DFT-r2SCAN predicts that the (30-2) facet of Th₃As₅S (space group P2₁/c) (remark: on (30−2), O next to Th, H to As and Th) has a barrier to splitting adsorbed H2O in r2SCAN of 0.20 eV and a transition-state energy for splitting H2O in r2SCAN of -0.81 eV. DFT-r2SCAN gives the (110) facet of body-centered cubic niobium metal (remark: on (110)) a barrier to splitting adsorbed H2O in r2SCAN of 0.12 eV, an energy of H2O's fragments side by side in r2SCAN of -3.09 eV and a transition-state energy for splitting H2O in r2SCAN of -0.48 eV. DFT-r2SCAN predicts that the (001) facet of BaCa₂Ru₂O₇ (space group P4₂/mnm) (remark: on (001), O next to Ca, H to Ca and O) has a barrier to splitting adsorbed H2O in r2SCAN of 0.11 eV and a transition-state energy for splitting H2O in r2SCAN of -1.04 eV. DFT-r2SCAN predicts that the (100) facet of NaCa₂Ir₂O₇ (space group Cmc2₁) (remark: on (100), O next to Ca, H to Ca and O) has a barrier to splitting adsorbed H2O in r2SCAN of 0.10 eV and a transition-state energy for splitting H2O in r2SCAN of -0.87 eV. DFT-r2SCAN gives the (001) facet of MoCoIr₂ (space group Cmcm) (remark: on (001), O next to Mo, H to Ir and Mo) a barrier to splitting adsorbed H2O in r2SCAN of 0.60 eV and a transition-state energy for splitting H2O in r2SCAN of -0.26 eV. DFT-r2SCAN predicts that the (0001) facet of Ti₃Au₂C₂ (space group R-3m) (remark: on the second side of (0001), next to Au) has a barrier to splitting adsorbed H2O in r2SCAN of 1.69 eV, a barrier to splitting gaseous H2O in r2SCAN of 1.44 eV and a transition-state energy for splitting H2O in r2SCAN of 1.44 eV. DFT-r2SCAN gives the (001) facet of Ta₄Ag₃Al₄C₂ (space group Pm) (remark: on the AgAl side of (001), next to Al) a barrier to splitting adsorbed H2O in r2SCAN of 0.50 eV, an energy of H2O's fragments side by side in r2SCAN of -1.12 eV and a transition-state energy for splitting H2O in r2SCAN of -0.01 eV. DFT-r2SCAN gives the (100) facet of Nb₂ReRuAu₂ (space group Pmma) (remark: on (100), O next to Nb, H to Nb and Re) a barrier to splitting adsorbed H2O in r2SCAN of 0.42 eV, a transition-state energy for splitting H2O in r2SCAN of -0.51 eV and an energy of H2O's fragments side by side in r2SCAN of -2.05 eV. DFT-r2SCAN gives the (310) surface of Nb4MoC5 (space group I4/m) (remark: on (310), O next to Nb, H to C and Nb) a barrier to splitting adsorbed H2O in r2SCAN of 0.39 eV and a transition-state energy for splitting H2O in r2SCAN of -0.19 eV. DFT-r2SCAN gives the (110) facet of FeCo₅Al₄ (space group P4/mmm) (remark: on (110), O next to Al, H to Co) a barrier to splitting adsorbed H2O in r2SCAN of 0.69 eV, a barrier to splitting gaseous H2O in r2SCAN of 0.25 eV and a transition-state energy for splitting H2O in r2SCAN of 0.25 eV. DFT-r2SCAN predicts that the (101) surface of TlHf2S4 (space group P21/m) (remark: on the S side of (101), nearest to Hf and S) has a barrier to splitting adsorbed H2O in r2SCAN of 0.67 eV, a transition-state energy for splitting H2O in r2SCAN of -0.16 eV and an energy of H2O's fragments side by side in r2SCAN of -0.58 eV. DFT-r2SCAN gives the (001) facet of MgCuGaSn₃As₆ (space group P-42m) (remark: on the CuGa side of (001), O next to Ga, H to As) a barrier to splitting adsorbed H2O in r2SCAN of 1.00 eV, a barrier to splitting gaseous H2O in r2SCAN of 0.53 eV, an energy of H2O's fragments side by side in r2SCAN of 0.09 eV and a transition-state energy for splitting H2O in r2SCAN of 0.53 eV. DFT-r2SCAN predicts that the (001) surface of Cu3Ga4Se8 (space group I-4m2) (remark: on the first side of (001), O next to Cu, H to Se) has a barrier to splitting adsorbed H2O in r2SCAN of 1.33 eV, a barrier to splitting gaseous H2O in r2SCAN of 0.76 eV, an energy of H2O's fragments side by side in r2SCAN of 0.59 eV and a transition-state energy for splitting H2O in r2SCAN of 0.76 eV. DFT-r2SCAN gives the (130) facet of Zr₃GaN (space group Cmcm) (remark: on (130), O nearest to Zr, H to Ga) a barrier to splitting adsorbed H2O in r2SCAN of 0.42 eV and a transition-state energy for splitting H2O in r2SCAN of -0.58 eV. DFT-r2SCAN predicts that the (0001) facet of Bi₄SeS₂ (space group R-3m) (remark: on the S side of (0001), O next to Bi, H to S) has a barrier to splitting adsorbed H2O in r2SCAN of 1.02 eV, a barrier to splitting gaseous H2O in r2SCAN of 0.81 eV, an energy of H2O's fragments side by side in r2SCAN of 0.70 eV and a transition-state energy for splitting H2O in r2SCAN of 0.81 eV. DFT-r2SCAN predicts that the (110) surface of Co2P (space group Fm-3m) (remark: on (110), nearest to Co) has a barrier to splitting adsorbed H2O in r2SCAN of 0.25 eV, a transition-state energy for splitting H2O in r2SCAN of -0.33 eV and an energy of H2O's fragments side by side in r2SCAN of -1.82 eV. DFT-r2SCAN predicts that the (001) facet of W₆GeSi (space group P4mm) (remark: on the Si side of (001), nearest to Si) has a barrier to splitting adsorbed H2O in r2SCAN of 0.22 eV and a transition-state energy for splitting H2O in r2SCAN of -0.03 eV. DFT-r2SCAN predicts that the (10-10) facet of NaPt₂Cu₃ (space group P6/mmm) (remark: on the NaCu side of (10−10), O next to Cu and Na, H to Na and Pt) has a barrier to splitting adsorbed H2O in r2SCAN of 0.22 eV and a transition-state energy for splitting H2O in r2SCAN of -0.29 eV. DFT-r2SCAN predicts that the (010) facet of Ag₁₃Zn₂ (space group P-1) (remark: on (010), O next to Zn, H to Ag) has a barrier to splitting adsorbed H2O in r2SCAN of 1.15 eV, a barrier to splitting gaseous H2O in r2SCAN of 0.68 eV and a transition-state energy for splitting H2O in r2SCAN of 0.68 eV. DFT-r2SCAN predicts that the (0001) facet of Li₆Nb₇O₁₄ (space group P6₃/m) (remark: on (0001), O next to Li, H to Li and O) has a barrier to splitting adsorbed H2O in r2SCAN of 0.10 eV. DFT-r2SCAN predicts that the (10-10) facet of Mo₁₅S₁₉ (space group P6₃/m) (remark: on (10−10), O next to Mo, H to S) has a barrier to splitting adsorbed H2O in r2SCAN of 1.13 eV, a barrier to splitting gaseous H2O in r2SCAN of 0.16 eV, an energy of H2O's fragments side by side in r2SCAN of 0.13 eV and a transition-state energy for splitting H2O in r2SCAN of 0.16 eV. DFT-r2SCAN gives the (100) facet of Ni₃Cu₂ (space group C2/m) (remark: on the NiCu side of (100), next to Ni) a barrier to splitting adsorbed H2O in r2SCAN of 0.55 eV, a transition-state energy for splitting H2O in r2SCAN of -0.02 eV and an energy of H2O's fragments side by side in r2SCAN of -1.05 eV. DFT-r2SCAN predicts that the (0001) facet of CuBe₃ (space group R3m) (remark: on the first side of (0001), next to Be) has a barrier to splitting adsorbed H2O in r2SCAN of 0.41 eV, a transition-state energy for splitting H2O in r2SCAN of -0.25 eV and an energy of H2O's fragments side by side in r2SCAN of -2.93 eV. DFT-r2SCAN gives the (112) facet of NiPt₆Al (space group P4/mmm) (remark: on (112), O next to Al, H to Pt) a barrier to splitting adsorbed H2O in r2SCAN of 0.40 eV and a transition-state energy for splitting H2O in r2SCAN of -0.29 eV.